## InGaZnO4 in a low-density amorphous state at 4.75 g/cm³, O atom (bonded to 2 Ga and 1 Zn; 3.94 Å from the defect) at an O vacancy (charge 0; the missing O was bonded to 3 In; nearest metals In at 1.7 Å, In at 1.9 Å, In at 2.0 Å, Zn at 3.1 Å and Zn at 3.4 Å)
LAK on r²SCAN geometries results
remark: such values missed their lab check; a learned potential made the glass
nuclear quadrupole coupling constant C_Q of ¹⁷O: 4.67 MHz